First-principles data

KGdO2 in R-3m by HSE06 -> computed band gap 5.0 eV
Y4Li2InGa in R-3m by PET-OMat-S (machine-learned potential) -> shear modulus (Hill average) 27.60 GPa, Young's modulus (Hill average) 69.38 GPa, elastic constant C11 90.22 GPa, elastic constant C12 30.63 GPa, elastic constant C13 21.51 GPa, elastic constant C33 100.7 GPa
Sc2TiZnN in P4/mmm, under uniaxial strain of -1.5% in the [001] direction by MS-B86bl -> volume 16 Å³ per atom
Bi2Sb2STe5 in R3m, under uniaxial strain of -1% in the [11-20] direction by rev-vdW-DF2 (remark: doubtful: the gap is so narrow that the bands may be inverted) -> mean electron effective mass 0.17 electron masses
Ag2CdSiS2Se2 in C2 by PBEsol -> lowest optical phonon at the zone centre (negative if imaginary) 30.28 cm⁻¹, onset of strong absorption (10 per μm) 2.267 eV, reflectance at 589 nm 27.48 %, refractive index at 589 nm 3.156, extinction coefficient at 589 nm 0.366, refractive index at 193 nm 2.107
La10Ag8ZnCu in I4/mmm by HISS -> density of states within about 0.4 eV of the Fermi level 0.729 states/eV per atom
Fe4Pt5Ni in P4/mmm, 1.5 GPa by PBEsol -> net magnetic moment 1.4 μB per atom
SrSiOSe2 in P2_12_12_1 by HSE06 -> lattice constant a 4.690 Å, lattice constant b 8.302 Å, lattice constant c 12.41 Å, density 3.982 g/cm³, mean distance to the nearest neighbour 2.079 Å
NbGeO4 in I-4, using the VGeO4 cell parameters by LDA -> computed band gap 0.0 eV
TiCoRhSi in Cmmm, under biaxial strain of -1% in the (001) plane by r2SCAN+rVV10 -> density of states within about 0.4 eV of the Fermi level 0.615 states/eV per atom
Tl2RhF6 in Fm-3m, under uniaxial strain of -1% in the [110] direction by PBEsol+DMFT -> largest lasting moment of a d shell in the paramagnet 0.049 μB, largest instantaneous moment of a d shell 0.948 μB, mass enhancement of the quasiparticles 1.011
Co5In2Ni in R3m, under biaxial strain of -1% in the (10-10) plane by HISS (remark: doubtful: the cells may be in different spin or electronic states, so their differences needn't come from the stated change) -> density of states within about 0.2 eV of the Fermi level 0.162 states/eV per atom, spin polarisation near the Fermi level 17.18 %, largest spin moment on one atom 2.395 μB
Ni3In2Se2 in R-3m, under biaxial strain of -1% in the (0001) plane by PBEsol -> volume 16 Å³ per atom
Hg3ZnS2Se2 in P3m1 by PBEsol -> volume 25 Å³ per atom
Rh2MnIn in P4/mmm, ferromagnetic alignment by WC -> volume 15 Å³ per atom
Zn4SbP3Cl4 in Cm by r2SCAN+D3(BJ) -> volume 23 Å³ per atom
CsKSe in P4/nmm by optB88-vdW -> mean electron effective mass 0.27 electron masses
Ag2HfSeO6 in Fm-3m by PET-OMat-S+D3(BJ) (machine-learned potential) -> longitudinal speed of sound in a polycrystal 5.972 km/s, transverse speed of sound in a polycrystal 3.162 km/s, elastic Debye temperature 465.1 K
VRe in P2_1/m, sheared by +3% between the [010] and [100] axes by HSE06 -> density of states within about 0.2 eV of the Fermi level 0.403 states/eV per atom, mean Fermi velocity 6.407 10⁵ m/s
BeSiN2 in P3m1 by r2SCAN+rVV10 -> computed band gap 3.4 eV
CaPb2Te3 in P-3m1, using the SrPb2Te3 cell parameters by LDA -> computed band gap 1.1 eV
B4P3Sb in Amm2 by r²SCAN -> formation energy -0.2 eV per atom
BaSeF6 in C2, on the lattice of BaSF6 by HSE12s -> computed smallest direct gap 6.465 eV, median energy of the optical transitions 11.88 eV
Lu2Sc6SbAs7 in Imm2 by SG4 -> formation energy -1.3 eV per atom